Calculated properties

According to r2SCAN+D3(BJ), a neutral Al-on-Sb antisite in Al3PAsSb (Cm) (54-atom cell, from the pure elements) (remark: doubtful: it includes the strain energy of another functional's geometry) has a defect formation enthalpy ΔHf of 2.8 eV. According to MACE-MPA-0 (machine-learned potential), a neutral interstitial H atom (H_{i}) in lithium zinc oxide Li6ZnO4 (No. 137) (44-atom cell, from the pure elements) has a defect formation enthalpy ΔHf of 0.3 eV. At the PET-OMat-S+D3(BJ) (machine-learned potential) level, a neutral Sn-site vacancy (VSn) in sodium tin antimonide NaSnSb (No. 186) (24-atom cell, from the pure elements) shows a defect formation enthalpy ΔHf of 1.3 eV. According to MACE-MPA-0 (machine-learned potential), a neutral In-site vacancy (VIn) (site 4 of 4) in In4AsSb3 (No. 160) (32-atom cell, from the pure elements) has a defect formation enthalpy ΔHf of 1.5 eV. At the SevenNet-0 (machine-learned potential) level, a neutral O-site vacancy (VO) (next to 1 Ga and 3 In) in aluminum indium gallium oxide AlIn2GaO6 (No. 187) (40-atom cell, from the pure elements) shows a defect formation enthalpy ΔHf of 4.4 eV. According to DFT-PBEsol, neutral antisite In on the Ga sublattice (InGa) (next to 4 As) in Ga2InNAs2 (No. 156) (24-atom cell, from the pure elements) has a defect formation enthalpy ΔHf of 0.7 eV. At the DFT-PBEsol level, a neutral Cd-site vacancy (VCd) (next to 2 Cd and 6 Pt) in Sr2Pt5Cd5 intermetallic (No. 38) (36-atom cell, from the pure elements) shows a defect formation enthalpy ΔHf of 1.1 eV. According to rVV10, a neutral Te vacancy (site 3 of 4) in WMo3Te8 (Imm2) (24-atom cell, from the pure elements) has a defect formation enthalpy ΔHf of 2.7 eV.